Simulation summary

triclinic tin bismuth fluoride Sn2BiF (P1, triclinic)
functional: r2SCAN+rVV10
density ρ: 6.78 g/cc
energy relative to competing phases: 58 meV atom⁻¹
cohesive energy: 3.45 eV atom⁻¹